DFT results

With r2SCAN meta-GGA, we obtain for TiV2Ni7 [C2/m] a ρ_calc of 8.21 g/cm3, an energy above the lowest-energy combination of other phases of 52 meV atom⁻¹, an E_coh of 4.93 eV per atom and a N(E_F) of 0.52 per eV per atom.
Calculations on NaBr2 [C2/m] with r2SCAN meta-GGA yield a ρ_calc of 3.31 g/cm3 and an energy above the lowest-energy combination of other phases of 26 meV atom⁻¹.
With r2SCAN+D4, we obtain for PoO2 [P-3m1] a ρ_calc of 8.37 g/cm3 and an energy above the lowest-energy combination of other phases of 369 meV atom⁻¹. In experiments on PoO2 (Fm-3m), the density is 8.96 g/cm³.
With r2SCAN meta-GGA, we obtain for Mn6CuZnC2 [Fm-3m] a ρ_calc of 6.46 g/cm3, an E_coh of 4.07 eV per atom and a N(E_F) of 0.307 per eV per atom.
Calculations on Ge3As2 [C2/m] with r2SCAN meta-GGA yield a ρ_calc of 4.58 g/cm3, an energy above the lowest-energy combination of other phases of 17 meV atom⁻¹ and an E_coh of 3.51 eV per atom.
Calculations on VO [R3m] with r2SCAN+U yield a ρ_calc of 5.45 g/cm3 and an energy above the lowest-energy combination of other phases of 77 meV atom⁻¹. Experimentally, VO (cubic, defect NaCl type, Fm-3m) has a density of 5.76 g/cm³.
With r2SCAN+rVV10, we obtain for Cs2RbInCl6 [Fm-3m] a ρ_calc of 3.32 g/cm3, an energy above the lowest-energy combination of other phases of 29 meV atom⁻¹ and an E_coh of 3.32 eV per atom.
Calculations on BeCN2 [Pnma] with r2SCAN meta-GGA yield a ρ_calc of 2.15 g/cm3, an energy above the lowest-energy combination of other phases of 8 meV atom⁻¹ and an E_coh of 5.83 eV per atom.
With r2SCAN+rVV10, we obtain for BaSc2ZrSe6 [R-3] a ρ_calc of 4.36 g/cm3, an energy above the lowest-energy combination of other phases of 30 meV atom⁻¹ and an E_coh of 5.23 eV per atom.
Calculations on RbAl3F10 [P4/mbm] with r2SCAN meta-GGA yield a ρ_calc of 3.43 g/cm3, an energy above the lowest-energy combination of other phases of 5 meV atom⁻¹ and an E_coh of 5.22 eV per atom.
Calculations on MoBr2Cl [Fddd] with r2SCAN+U+rVV10 yield a ρ_calc of 4.34 g/cm3 and an energy above the lowest-energy combination of other phases of 4 meV atom⁻¹.
With r2SCAN+U, we obtain for NiCrF6 [R-3] a ρ_calc of 3.99 g/cm3 and an energy above the lowest-energy combination of other phases of -31 meV atom⁻¹.